First-principles data

According to HISS, cubic MnRuCoGa(110) surface (space group F-43m) (t_film = 4.1 Å) (remark: doubtful: it includes the strain energy of another functional's geometry) has a surface energy of 1.09 J/m2. According to PBEsol+D3(BJ), monoclinic CdSnAsSb(010) surface (space group Cc) (t_film = 17.9 Å) (remark: doubtful: it includes the strain energy of another functional's geometry) has a surface energy of 0.71 J/m2.